Relaxed structures from a DFT study of Sc on Al's site near the interface of amorphous Al2O3 on amorphous InGa3Zn2O8

They can include metastable forms and reference structures, such as a clean host or a free molecule. Learned potentials proposed many of the starting structures, and made any amorphous part.

A periodic cell (Al51Ga30In10O158ScZn20, charge -1, net moment 1 μB), relaxed in HSE06:
270
Lattice="11 0 0 0 11 0 0 0 25.3497" pbc="T T T"
Ga 8.369 3.953 0.213
O 7.87 9.374 0.191
O 0.274 9.904 0.254
In 2.516 3.907 0.417
O 5.589 7.197 0.648
Zn 7.562 0.324 0.703
Zn 3.583 0.683 0.672
Ga 5.533 5.249 0.942
Ga 9.581 9.088 0.909
Ga 3.44 7.349 0.975
O 3.678 5.478 1.102
O 8.953 5.509 1.11
O 5.779 3.197 1.186
In 10.987 6.195 1.239
O 1.512 7.726 1.159
O 8.984 2.869 1.575
O 0.332 0.982 1.731
O 2.966 2.302 1.662
Zn 10.93 2.87 1.664
O 3.279 10.104 1.714
Zn 1.426 9.714 1.879
O 8.978 10.553 2.108
O 6.278 0.363 2.171
O 0.772 4.473 2.308
O 9.871 7.807 2.303
Ga 6.042 2.107 2.604
Zn 8.295 6.414 2.743
O 3.935 7.817 2.742
O 5.984 5.535 2.766
O 7.24 8.016 3.039
Ga 10.269 0.384 3.145
Zn 8.72 3.651 3.286
Ga 5.616 7.307 3.334
Ga 3.846 9.869 3.431
Ga 2.83 2.026 3.452
In 7.286 10.019 3.456
O 0.369 9.843 3.578
O 4.652 2.549 3.843
O 0.938 6.729 3.834
O 7.283 2.457 3.913
Zn 4.778 4.59 3.902
Ga 10.703 8.083 3.944
O 2.868 0.351 4.104
Ga 1.267 4.817 4.059
O 9.992 1.881 4.248
O 8.696 5.251 4.271
Zn 2.786 7.141 4.281
O 5.419 9.73 4.352
O 1.762 2.964 4.561
O 3.098 5.227 4.64
O 8.661 10.692 4.897
O 2.961 8.915 4.999
O 5.161 7.212 5.15
Zn 1.605 10.339 5.106
Ga 8.295 1.528 5.197
Ga 5.469 2.456 5.557
O 5.9 4.263 5.599
O 10.024 8.023 5.614
O 0.513 4.713 5.792
Zn 10.684 2.925 5.874
Ga 4.622 8.845 5.952
O 6.629 1.134 6.066
In 7.809 4.993 6.175
Zn 4.811 5.853 6.418
O 8.729 2.873 6.48
In 2.422 3.878 6.527
Zn 10.745 6.345 6.574
O 4.032 2.451 6.722
In 9.119 9.587 6.682
O 0.582 10.304 6.687
O 4.551 10.437 6.96
O 7.096 9.168 7.193
O 0.939 2.493 7.441
Ga 6.321 10.818 7.372
O 9.18 5.738 7.45
O 1.319 7.075 7.467
Zn 1.494 0.631 7.737
O 3.621 5.101 7.73
O 6.32 5.994 7.654
O 4.233 8.042 7.758
Ga 0.855 8.767 7.779
O 8.835 0.269 8.066
Ga 4.437 1.928 8.43
In 8.041 2.241 8.479
O 10.113 8.881 8.479
Ga 3.873 9.784 8.636
O 6.127 1.183 8.672
Zn 2.881 6.718 8.677
O 3.152 0.727 8.847
In 6.191 7.824 8.756
O 2.057 9.501 8.906
Ga 5.468 4.834 8.965
O 7.137 4.003 9.142
Ga 0.379 2.746 9.236
Zn 8.787 5.142 9.219
O 9.654 3.235 9.517
O 4.502 3.295 9.647
O 5.5 9.713 9.59
O 0.26 0.872 9.691
O 1.653 3.962 9.796
Ga 9.594 10.943 9.764
Ga 9.5 7.924 9.917
O 4.883 6.304 9.969
O 7.781 7.325 9.98
Zn 1.937 0.032 10.326
O 10.074 6.247 10.348
Zn 6.312 0.252 10.539
O 8.229 1.022 10.564
O 2.15 6.93 10.62
Ga 3.094 3.342 10.822
O 9.781 9.487 10.994
In 0.764 5.411 11.114
O 3.009 9.799 11.315
O 2.478 1.723 11.485
In 9.156 2.615 11.655
Zn 7.838 6.319 11.737
Ga 4.431 6.367 11.76
O 0.058 3.49 11.92
Ga 2.204 8.297 11.886
O 3.575 4.657 12.046
O 5.348 1.001 12.069
O 8.244 4.473 12.206
O 6.073 6.902 12.431
Zn 3.697 0.142 12.507
Ga 1.127 1.515 12.783
Ga 9.849 9.11 12.836
O 10.326 1.137 12.867
O 3.5 7.483 12.98
O 8.504 7.84 12.982
O 0.651 8.414 13.006
O 0.701 5.772 13.181
Ga 6.202 1.831 13.42
O 2 0.024 13.508
O 8.035 2.094 13.62
Ga 6.745 8.224 13.564
O 5.971 3.639 13.705
Zn 4.086 4.104 13.787
O 6.583 10.019 13.819
Sc 0.118 4.053 13.867
Al 7.753 4.113 13.862
O 1.586 2.737 14.023
Al 0.749 7.121 14.248
O 9.698 10.027 14.434
Ga 9.434 0.949 14.572
O 9.348 4.093 14.756
O 7.436 5.659 14.802
Al 3.762 7.519 14.806
O 4.209 5.715 15.022
O 5.546 1.351 15.145
O 5.763 7.634 15.126
O 3.409 9.306 15.119
Al 2.041 10.47 15.149
O 2.114 6.838 15.276
O 10.352 7.262 15.296
Al 6.499 10.832 15.345
O 3.364 3.445 15.583
Al 5.861 5.821 15.671
Al 8.797 6.447 15.706
O 10.552 1.986 15.804
Al 1.598 2.542 15.819
O 8.086 0.382 15.941
O 0.942 4.311 15.904
Al 2.596 5.17 15.885
Al 9.971 8.976 15.909
O 0.698 9.65 16.035
O 2.326 0.945 16.068
O 8.309 8.178 16.114
Al 4.858 2.691 16.195
Al 9.74 3.525 16.449
O 5.852 4.141 16.507
O 5.784 9.8 16.553
Al 6.638 8.213 16.772
Al 4.116 9.351 16.761
O 9 5.196 16.997
O 8.102 2.867 17.063
O 4.112 7.646 17.051
O 6.699 6.38 17.23
Al 7.337 4.449 17.419
Al 8.028 1.189 17.519
O 2.669 5.328 17.632
O 4.406 1.928 17.68
O 2.947 10.191 17.651
O 1.64 2.576 17.779
Al 1.194 9.627 17.77
Al 2.771 1.018 17.923
O 10.283 9.124 18.131
O 10.409 3.478 18.193
Al 2.938 6.996 18.172
O 1.478 7.967 18.246
Al 1.268 4.36 18.303
O 6.619 0.593 18.374
O 9.475 0.831 18.471
Al 0.035 1.821 18.541
O 6.943 8.543 18.501
O 0.989 0.224 18.582
O 0.192 5.749 18.564
Al 9.545 5.088 18.961
Al 7.332 6.845 18.973
Al 10.834 7.451 18.966
O 7.579 4.803 19.132
O 9.078 6.882 19.127
Al 5.224 1.538 19.232
Al 9.568 10.271 19.345
Al 6.465 10.04 19.453
O 4.785 9.363 19.629
O 3.476 0.933 19.681
O 3.541 6.815 19.799
O 6.049 2.905 20.139
O 1.949 4.276 20.06
O 6.037 6.45 20.125
O 0.572 1.911 20.25
O 8.081 10.136 20.231
Al 1.089 0.164 20.475
Al 6.221 4.701 20.541
Al 4.985 7.849 20.629
O 2.182 9.745 20.59
O 5.791 0.46 20.65
O 9.882 4.702 20.674
O 0.287 7.488 20.68
Al 3.858 10.463 20.684
Al 3.023 5.501 20.823
O 10.545 10.339 20.774
Al 1.397 3.053 21.237
O 4.444 4.589 21.378
Al 6.662 1.816 21.489
Al 0.143 5.825 21.541
Al 1.818 8.158 21.533
O 6.356 8.669 21.512
O 1.9 6.262 21.941
O 3.685 8.243 21.879
Al 7.72 9.613 21.886
O 8.338 2.361 21.963
O 7.269 4.882 22.035
Al 8.954 4.227 22.138
O 2.766 2.46 22.247
O 1.101 0.417 22.268
O 0.511 4.002 22.393
O 3.993 10.946 22.482
Al 10.723 10.194 22.589
Al 4.214 3.39 22.659
O 9.194 9.071 22.709
O 7.2 0.129 22.84
O 5.704 2.459 22.843
O 9.861 6.039 22.758
Al 2.566 0.838 23.043
O 0.906 8.84 23.027
O 5.088 6.421 23.349
Al 6.65 5.784 23.435
Al 8.535 1.397 23.463
Al 9.332 7.485 23.535
Al 4.292 7.931 23.476
Al 5.463 10.834 23.505
O 10.028 0.495 23.859
O 9.322 3.763 23.924
O 7.653 7.134 24.003
Al 0.087 3.973 24.065
O 5.479 9.163 24.097
O 4.101 3.495 24.412
O 2.964 8.039 24.621
O 2.147 0.564 24.69
Al 5.757 2.598 24.767
O 6.693 4.609 24.82
Al 1.128 8.401 24.771
O 5.159 0.873 24.889
O 7.574 1.921 24.858
O 0.965 5.161 24.997
O 10.346 7.713 24.968
Al 6.656 8.212 25.037
O 0.557 2.599 25.061
Al 0.439 0.76 25.22

A periodic cell (Al103Ga60In20O316ScZn40), relaxed in HSE06:
540
Lattice="11 11 0 -11 11 0 0 0 25.3497" pbc="T T T"
Ga -2.633 3.929 0.217
O -3.139 9.361 0.216
O 7.862 9.365 0.219
Ga -2.635 14.944 0.225
O 0.269 9.896 0.271
O 0.271 20.902 0.273
In 2.526 3.897 0.403
In 2.523 14.899 0.407
O -5.394 7.192 0.704
O 5.602 7.195 0.694
Zn -3.471 11.303 0.697
Zn 7.53 11.308 0.698
Zn -7.416 11.681 0.671
Zn 3.579 11.683 0.668
Ga -1.423 9.08 0.919
Ga -5.463 16.244 0.944
Ga 5.536 16.241 0.948
Ga -1.423 20.085 0.924
Ga 3.434 7.335 0.981
Ga 3.434 18.335 0.983
O -2.056 5.484 1.137
O 3.681 5.467 1.115
O -2.059 16.497 1.146
O 3.679 16.467 1.119
In -0.027 6.186 1.232
O 1.506 7.714 1.171
O -5.216 14.188 1.195
O 5.78 14.186 1.197
In -0.029 17.191 1.234
O 1.506 18.717 1.175
O -2.017 2.853 1.592
O -2.026 13.865 1.6
O 0.337 0.991 1.735
Zn -0.068 2.879 1.657
O -7.726 10.12 1.74
O 3.273 10.122 1.74
O 0.329 11.99 1.731
O -8.035 13.304 1.671
O 2.961 13.304 1.671
Zn -0.077 13.878 1.658
Zn -9.57 9.698 1.886
Zn 1.43 9.692 1.881
O -2.029 10.537 2.137
O 8.973 10.543 2.139
O -4.724 11.353 2.191
O 6.276 11.356 2.192
O 0.741 4.482 2.339
O -1.131 7.794 2.317
O 0.735 15.483 2.338
O -1.132 18.802 2.324
Ga -4.957 13.099 2.611
Ga 6.039 13.101 2.614
O 3.923 7.82 2.749
O -5.019 5.518 2.783
Zn -2.706 6.409 2.757
O -7.076 7.816 2.752
O -5.02 16.522 2.779
Zn -2.703 17.417 2.772
O -3.757 7.999 3.096
O 7.239 8.006 3.095
Ga -0.722 11.382 3.13
Ga 10.279 11.388 3.133
Zn -2.311 3.664 3.274
Ga -5.393 7.294 3.322
Ga 5.605 7.298 3.321
Zn -2.322 14.674 3.283
Ga -7.158 9.878 3.451
Ga 3.84 9.883 3.451
In -3.718 10.006 3.467
In 7.28 10.011 3.47
Ga -8.176 13.022 3.456
Ga 2.82 13.024 3.455
O 0.366 9.839 3.583
O 0.367 20.845 3.59
O 0.942 6.733 3.886
O -3.724 13.445 3.938
O 7.276 13.45 3.936
O -6.349 13.545 3.852
O 4.647 13.547 3.855
Zn -6.231 15.58 3.9
Zn 4.767 15.585 3.908
O 0.937 17.735 3.887
Ga -0.298 8.081 3.953
Ga -0.299 19.088 3.959
Ga 1.26 4.822 4.076
O -8.134 11.359 4.135
O 2.86 11.362 4.133
Ga 1.252 15.824 4.074
O -1.003 1.841 4.283
O -2.311 5.237 4.292
Zn 2.795 7.142 4.295
O -1.002 12.833 4.279
O -2.317 16.242 4.308
Zn 2.792 18.139 4.292
O -5.586 9.739 4.376
O 5.41 9.754 4.38
O 1.76 2.961 4.574
O 1.752 13.96 4.572
O 3.099 5.216 4.66
O 3.091 16.215 4.658
O -2.385 10.672 4.946
O 8.618 10.675 4.947
O -8.05 8.918 5.012
O 2.948 8.923 5.012
O -5.866 7.207 5.149
O 5.126 7.223 5.144
Zn -9.405 10.341 5.115
Zn 1.587 10.342 5.109
Ga -2.702 12.515 5.21
Ga 8.295 12.518 5.209
O -0.98 8.023 5.624
Ga -5.524 13.456 5.558
Ga 5.471 13.457 5.56
O -5.098 15.261 5.614
O 5.895 15.263 5.619
O -0.98 19.026 5.631
O 0.518 4.7 5.817
O 0.511 15.698 5.814
Zn -0.312 2.915 5.877
Zn -0.305 13.906 5.864
Ga -6.392 8.839 5.958
Ga 4.604 8.853 5.961
O -4.366 12.153 6.11
O 6.631 12.154 6.107
In -3.203 4.981 6.187
In -3.198 15.976 6.213
Zn 4.803 5.857 6.404
Zn 4.792 16.861 6.431
O -2.263 2.858 6.495
In 2.429 3.864 6.525
O -2.251 13.85 6.498
In 2.427 14.868 6.515
Zn -0.261 6.341 6.576
Zn -0.261 17.339 6.581
In -1.888 9.576 6.7
In 9.107 9.576 6.704
O 0.563 10.303 6.688
O -6.958 13.449 6.731
O 4.039 13.453 6.734
O 0.574 21.301 6.698
O -6.458 10.428 6.973
O 4.533 10.443 6.98
O -3.905 9.17 7.23
O 7.088 9.178 7.223
O -1.83 5.729 7.448
Ga -4.694 10.812 7.378
Ga 6.301 10.82 7.382
O 0.954 13.473 7.449
O 0.947 2.482 7.455
O 1.32 7.073 7.464
O -1.816 16.722 7.471
O 1.314 18.07 7.473
O -4.694 17.015 7.645
O 3.624 5.094 7.727
O -4.7 5.998 7.667
O 3.598 16.094 7.736
O -6.781 8.035 7.772
O 4.217 8.052 7.778
Ga 0.849 8.761 7.773
Zn -9.517 11.613 7.766
Zn 1.494 11.596 7.771
Ga 0.848 19.76 7.781
O -2.144 11.26 8.091
O 8.854 11.261 8.09
Ga -6.56 12.918 8.438
Ga 4.439 12.934 8.443
O -0.89 8.851 8.469
In -2.958 13.214 8.489
In 8.043 13.225 8.484
O -0.893 19.853 8.476
Ga -7.138 9.774 8.647
Zn 2.877 6.71 8.678
Ga 3.861 9.791 8.659
O -4.877 12.164 8.693
O 6.124 12.182 8.69
Zn 2.852 17.697 8.705
In -4.828 7.822 8.776
In 6.176 7.825 8.77
O -8.958 9.509 8.908
O 2.032 9.55 8.887
O -7.849 11.723 8.856
O 3.154 11.745 8.88
Ga -5.551 15.832 8.937
O -3.874 14.993 9.044
Ga 5.457 15.835 8.971
O -3.873 3.992 9.107
Ga 0.382 2.748 9.248
Zn -2.222 5.138 9.22
Ga 0.367 13.742 9.218
Zn -2.214 16.123 9.24
O -1.347 3.226 9.513
O -1.35 14.219 9.542
O -5.52 9.703 9.613
O 5.49 9.715 9.605
O -6.499 14.293 9.645
O 0.265 0.873 9.697
O 0.255 11.878 9.704
O 4.481 14.309 9.652
O 1.656 3.963 9.799
Ga -1.407 10.949 9.795
Ga 9.598 10.953 9.792
Ga -1.506 7.917 9.916
O 1.594 14.957 9.859
Ga -1.508 18.917 9.924
O -6.14 6.3 9.979
O 4.879 6.293 9.965
O -3.223 7.315 9.972
O -3.227 18.328 9.976
O -0.93 6.24 10.334
Zn -9.054 11.033 10.347
Zn 1.936 11.064 10.361
O -0.953 17.24 10.385
O 2.124 6.941 10.598
Zn -4.705 11.245 10.561
Zn 6.303 11.254 10.553
O -2.782 12.02 10.57
O 8.228 12.029 10.569
O 2.088 17.903 10.638
Ga 3.096 3.338 10.827
Ga 3.076 14.355 10.833
O -1.22 9.481 10.986
O -1.21 20.487 10.991
In 0.758 5.415 11.121
In 0.713 16.396 11.207
O -8.003 9.776 11.326
O 3 9.807 11.315
O -8.525 12.719 11.48
O 2.446 12.754 11.517
In -1.837 2.625 11.664
Zn -3.153 6.332 11.747
In -1.843 13.591 11.695
Zn -3.154 17.308 11.743
Ga 4.455 6.353 11.763
Ga 4.443 17.363 11.781
O 0.057 3.507 11.921
Ga 2.209 8.291 11.88
Ga 2.197 19.271 11.9
O 3.589 4.65 12.043
O -5.659 11.997 12.088
O 5.334 12.013 12.062
O -0.024 14.541 12.072
O -2.814 15.443 12.148
O 3.563 15.664 12.05
O -2.763 4.48 12.186
O -4.919 6.911 12.426
O 6.087 6.904 12.424
Zn -7.296 11.109 12.532
Zn 3.694 11.144 12.527
O -0.669 1.14 12.84
Ga 1.133 1.51 12.791
Ga -1.141 9.123 12.847
O -0.691 12.047 12.832
Ga 1.085 12.529 12.807
Ga -1.14 20.096 12.842
O 3.514 7.478 12.959
O -2.49 7.852 12.968
O 0.661 8.42 13
O 3.491 18.462 12.991
O -2.495 18.845 12.963
O 0.625 19.316 12.99
O 0.709 5.78 13.179
O 0.655 16.64 13.308
Ga -4.791 12.836 13.434
Ga 6.199 12.843 13.411
Ga 6.754 8.243 13.545
O -9.011 11.006 13.504
O 2.006 11.064 13.52
Ga -4.249 8.222 13.579
O -2.951 13.088 13.625
O 8.037 13.106 13.602
O -4.995 14.644 13.717
O 5.974 14.651 13.671
Al -3.249 4.128 13.849
O -4.419 10.018 13.819
O 6.582 10.037 13.792
Zn -6.883 15.099 13.786
Al -3.166 15.084 13.841
Al 0.14 15.053 13.835
Zn 4.103 15.133 13.789
Sc 0.137 4.059 13.885
O 1.607 2.737 14.013
O 1.367 13.796 14.049
Al 0.761 7.128 14.253
Al 0.71 18.061 14.281
O 9.72 10.041 14.417
O -1.291 10.01 14.454
Ga -1.54 11.933 14.594
Ga 9.436 11.957 14.556
O -1.462 15.01 14.602
O -1.651 4.125 14.745
O -3.577 5.662 14.793
Al -7.257 7.507 14.836
Al 3.786 7.516 14.791
O -3.477 16.611 14.799
O 4.241 5.715 15.009
O 4.193 16.708 15.03
O -5.243 7.629 15.126
O 5.796 7.62 15.1
O -7.596 9.305 15.113
O 3.423 9.307 15.094
O -5.444 12.348 15.149
O 5.534 12.36 15.124
Al -8.955 10.477 15.157
Al 2.048 10.467 15.151
O 2.141 6.84 15.26
O -0.636 7.249 15.299
Al 6.498 10.843 15.326
O 2.093 17.817 15.284
O -0.661 18.298 15.326
Al -4.495 10.826 15.35
O 3.312 14.43 15.527
O 3.389 3.449 15.576
Al -5.089 16.797 15.631
Al -5.152 5.818 15.674
Al -2.194 6.427 15.69
O -0.457 2.008 15.764
Al 1.629 2.557 15.814
Al 1.508 13.512 15.825
Al -2.218 17.51 15.754
O 0.975 4.322 15.883
Al 2.624 5.177 15.879
Al -1.02 8.959 15.935
O -2.905 11.37 15.931
O 8.086 11.39 15.921
O -0.425 12.905 15.889
O 0.841 15.293 15.897
Al 2.539 16.138 15.87
Al -1.022 20.015 15.923
O 0.717 9.629 16.026
O 0.7 20.677 16.043
O -2.69 8.155 16.1
O -8.659 11.955 16.062
O 2.325 11.952 16.053
O -2.699 19.242 16.101
Al -6.119 13.698 16.196
Al 4.817 13.693 16.177
Al -1.284 3.52 16.444
Al -1.119 14.574 16.384
O 5.782 9.808 16.528
O -5.113 15.142 16.502
O 5.833 15.132 16.49
O -5.215 9.792 16.555
Al 4.119 9.357 16.742
Al -4.355 8.202 16.763
Al 6.631 8.225 16.757
Al -6.885 9.347 16.756
O -1.934 16.191 16.938
O -2.015 5.189 16.994
O -6.918 7.635 17.022
O 4.137 7.651 17.04
O -2.82 13.877 16.971
O 8.086 13.865 17.05
O -4.32 6.37 17.233
O -4.225 17.388 17.173
Al -3.683 4.445 17.418
Al -3.593 15.429 17.37
Al -2.938 12.216 17.489
Al 8.026 12.187 17.508
O 2.683 5.335 17.627
O -8.045 10.197 17.65
O 2.952 10.194 17.633
O 2.647 16.302 17.614
O -6.587 12.943 17.679
O 4.398 12.933 17.671
O 1.644 2.582 17.771
Al 1.202 9.622 17.763
O 1.638 13.57 17.774
Al 1.201 20.633 17.776
Al -8.219 12.027 17.922
Al 2.768 12.022 17.915
O -0.722 9.117 18.104
O -0.714 20.134 18.125
O -0.596 3.471 18.178
Al 2.958 7.002 18.168
O 1.488 7.964 18.244
O -0.573 14.485 18.204
Al 2.925 17.972 18.158
O 1.478 18.968 18.238
Al 1.283 4.365 18.299
O -4.361 11.624 18.348
Al 1.273 15.339 18.347
O 6.614 11.592 18.361
Al 0.038 1.825 18.545
O -4.052 8.542 18.487
O 6.932 8.537 18.487
O -1.532 11.826 18.485
O 9.474 11.83 18.462
Al 0.026 12.812 18.528
O 0.192 5.741 18.554
O -10.002 11.231 18.585
O 0.991 11.215 18.576
O 0.219 16.745 18.608
Al -3.655 17.838 18.943
Al -1.457 5.081 18.956
Al -3.667 6.842 18.969
Al -0.161 7.442 18.959
Al -1.435 16.076 18.958
Al -0.158 18.454 18.963
O -3.426 4.799 19.131
O -1.92 6.877 19.12
O -3.391 15.795 19.089
O -1.909 17.877 19.084
Al 5.221 12.542 19.225
Al -5.761 12.556 19.224
Al -1.441 10.257 19.339
Al 9.566 10.272 19.345
Al 6.466 10.045 19.433
Al -4.526 10.065 19.404
O -6.191 9.365 19.641
O 4.795 9.36 19.639
O -7.508 11.942 19.675
O 3.483 11.929 19.672
O 3.556 6.814 19.794
O 3.542 17.802 19.782
O 1.959 4.275 20.056
O 6.053 6.442 20.097
O -4.959 6.453 20.128
O -4.935 13.915 20.139
O 6.04 13.909 20.14
O 1.972 15.251 20.075
O -2.932 10.102 20.227
O 8.075 10.116 20.226
O 0.574 12.902 20.242
O 0.576 1.914 20.252
Al -9.91 11.166 20.479
Al 1.083 11.155 20.469
Al -4.761 15.703 20.529
Al 6.222 15.704 20.545
Al -6.009 7.848 20.637
Al 4.997 7.841 20.628
O 2.188 9.743 20.594
O -8.805 9.751 20.594
O -5.19 11.469 20.633
O 5.798 11.461 20.645
O -1.119 4.699 20.672
O 0.29 7.485 20.674
Al -7.129 10.476 20.676
Al 3.863 10.464 20.682
O -1.126 15.713 20.681
O 0.275 18.511 20.684
Al 3.032 5.502 20.821
O -0.459 10.323 20.765
Al 3.026 16.5 20.826
O -0.457 21.346 20.774
Al 1.405 3.055 21.237
Al 1.392 14.037 21.246
O 4.455 4.597 21.384
O 4.449 15.6 21.399
Al 0.143 5.824 21.537
Al 1.822 8.152 21.531
O 6.357 8.635 21.544
Al -4.33 12.822 21.488
Al 6.659 12.82 21.486
Al 0.131 16.839 21.532
Al 1.815 19.159 21.533
O -4.664 8.631 21.586
O 1.901 6.258 21.936
O -7.322 8.211 21.883
O 3.689 8.223 21.881
Al -3.294 9.59 21.886
Al 7.716 9.598 21.886
O 1.885 17.257 21.928
O -3.732 4.88 22.043
O -2.656 13.355 21.979
O 8.335 13.355 21.971
O -3.725 15.883 22.034
Al -2.045 4.224 22.14
Al -2.037 15.223 22.149
O -8.226 13.458 22.248
O -9.898 11.415 22.273
O 1.093 11.409 22.266
O 2.765 13.451 22.257
O 0.514 3.999 22.393
O 0.494 14.983 22.394
O -6.997 10.941 22.48
O 3.995 10.938 22.485
Al -0.282 10.181 22.583
Al -0.278 21.191 22.589
O -1.811 9.062 22.71
Al -6.777 14.389 22.656
Al 4.214 14.382 22.662
O -1.806 20.069 22.714
O -1.133 6.035 22.76
O -3.801 11.112 22.847
O 7.2 11.113 22.849
O 5.704 13.45 22.849
O -5.289 13.455 22.846
O -1.13 17.043 22.768
O 0.904 8.831 23.031
Al -8.429 11.833 23.04
Al 2.561 11.824 23.04
O 0.905 19.839 23.037
Al -4.351 5.775 23.446
O -5.916 6.411 23.422
O 5.09 6.412 23.402
Al -4.345 16.777 23.439
Al -1.672 7.478 23.537
Al -6.711 7.926 23.482
Al 4.29 7.925 23.48
Al -5.534 10.816 23.512
Al 5.464 10.823 23.511
Al -2.471 12.369 23.466
Al 8.53 12.379 23.463
Al -1.669 18.486 23.541
O -1.676 3.768 23.934
O -0.972 11.481 23.867
O 10.03 11.489 23.867
O -1.68 14.781 23.945
O -3.343 7.12 24.024
O -3.343 18.126 24.02
Al 0.089 3.971 24.063
O -5.537 9.156 24.134
O 5.471 9.155 24.116
Al 0.085 14.971 24.068
O -6.891 14.485 24.414
O 4.104 14.483 24.419
O 2.962 8.033 24.633
O 2.96 19.032 24.636
O -8.85 11.559 24.691
O 2.143 11.555 24.691
O -4.307 4.594 24.831
Al 1.125 8.394 24.774
Al -5.236 13.591 24.767
Al 5.76 13.592 24.77
O -4.306 15.601 24.829
Al 1.126 19.399 24.778
O -5.829 11.863 24.899
O 5.171 11.862 24.904
O -3.419 12.91 24.867
O 7.58 12.916 24.866
O 0.968 5.152 25.009
O -0.66 7.705 24.978
Al -4.352 8.195 25.049
Al 6.651 8.2 25.046
O 0.966 16.153 25.011
O -0.66 18.712 24.984
O 0.564 2.598 25.065
O 0.557 13.597 25.068
Al 0.44 0.757 25.218
Al 0.434 11.754 25.217
